DFT results

compound & space group & system & theory & remark & result \\
\hline
oxygen vacancy (V_O) in amorphous indium gallium zinc oxide with In:Ga:Zn = 2:3:1 & - & 174-atom sample no. 7, Fermi level at the conduction band minimum, against ½O2 & hybrid DFT (HSE06) & a learned potential made the glass; not checked against measurements & E_f at the most stable site (q = +2) 1.99 eV; E_f at the most stable site (q = 0) 2.53 eV \\
ion-pair production in the gas phase (e + WCl₂Br → WClBr⁺ + Cl⁻ + e) & - & - & PBE0-D3(BJ)//ωB97X-D3(BJ) & not checked against measurements & thermochemical threshold at 0 K 8.85 eV \\
WN & Pm-3m & Ag on W's site & DFT (r2SCAN) & not checked against measurements & Ag impurity formation energy, referenced to bulk Ag and bulk W 4.65 eV \\
gas-phase ion-pair formation e⁻ + PhEt → CH2Ph⁺ + CH3⁻ + e⁻ & - & parent molecule: ethylbenzene & CCSD(T)//ωB97X-D3(BJ) & not checked against measurements & thermochemical threshold at 0 K 10.47 eV \\